Simulation summary

Sn3TeSeS4, sheet by TPSS (remark: doubtful) => electron affinity (EA) 5.03 eV
Ga₂B₃N₅ [Cm], neutral N vacancy (site 2 of 5), supercell size: 30 atoms by r2SCAN => maximum change in position of a host atom 0.292 Å
Ti2CSb [R-3m], (11-20) surface, 4.8 Å film by LDA (VWN) => N(E) within ~0.2 eV of E_F 0.903 states/eV per atom
TaRu₃Ge₂, (101) slab, ca. 11 Å thick, in the ordered crystal's own setting, outermost Ru sites occupied by Pd by optB88-vdW => N(E) within ~0.2 eV of E_F 0.563 states/eV per atom
Zr3SSe5 [P31m], sheet, 2 layers by r²SCAN+D3(BJ) => cleaving energy 0.35 J/m2
hexagonal β-CuCNS, Si dopant on a N site, 1 in every 8 substituted by PBEsol => substitution energy 3.50 eV
CrCo₃(0001) [P6₃/mmc], film thickness 7.8 Å by TM (remark: doubtful) => workfunction 5.06 eV
La₂ScInO₆ [P2₁/c] by MACE-MPA-0 (machine-learned potential) => Hill shear modulus 66.85 GPa, Young's modulus (Voigt–Reuss–Hill average) 174.4 GPa, ν (Hill average) 0.304, longitudinal acoustic velocity (polycrystalline average) 6.126 km/s, transverse acoustic velocity v_T in polycrystalline form 3.248 km/s, Debye temperature (elastic) 448.6 K
Hf₂TiInN [P4/mmm], neutral In antisite on the Ti site, supercell size: 30 atoms by PBEsol+DMFT => largest screened d-shell local moment in the paramagnetic phase 0.378 μB, largest equal-time local magnetic moment of any d shell 1.584 μB
Ge₄SnSiN₈ [R3m] by SevenNet-0 (machine-learned potential) => mean atomic volume 10.5 Å³/atom
MgZnO₂(100) [P-4m2], film thickness 8.1 Å by r²SCAN+D3(BJ)-ATM => electron affinity (EA) 3.31 eV
Ga3Al3NAs5 [Pm], neutral Ga vacancy (site 3 of 3), 24-atom cell by HISS => N(E) within ~0.4 eV of E_F 0.243 states/eV per atom
A15 Mo₃Al, Co dopant on a Mo site, doped with 16.7% cobalt by BLYP => N(E) within ~0.4 eV of E_F 0.761 states/eV per atom, spin polarisation in the vicinity of the Fermi level 0.25 %, total spin moment per cell 0.679 μB, maximum local spin moment 0.566 μB
YPt₃Ni₂ [P6/mmm], neutral Ni vacancy, supercell size: 36 atoms by PBEsol+DMFT => largest screened d-shell local moment in the paramagnetic phase 0.228 μB, largest equal-time local magnetic moment of any d shell 1.038 μB
PtSe₂ [R-3m], isolated sheet, layer count 3 by optB88-vdW => electron affinity (EA) 4.75 eV
TaTi₂Sn₂Se₁₀ [P3m1], P dopant on a Se site (site 9 of 10), 1 in every 30 substituted by r²SCAN+D3(BJ) => a 3.642 Å, lattice parameter c 30.77 Å, mean distance between the dopant and its 3 nearest neighbours 2.562 Å, volume change per atom -0.687 %